Calculations on an orthorhombic (Pca2_1) ZrO2(001) ferroelectric capacitor with Ti-terminated TiN(111) electrodes at zero bias (8 cation planes thick, rock-salt TiN strained to fit the film, abrupt single-domain model, polarization counted from cubic fluorite, with 1/2 H added for each outermost cation at its top interface, polarized away from the top interface) with PBEsol with a finer k-mesh on r2SCAN+rVV10 geometries (remark: not checked against measurements; includes any change in the interface's reconstruction) yield a H incorporation energy at the interface vs. the stoichiometric interface and H2 at 0 K (uncorrected) of -0.75 eV per H added.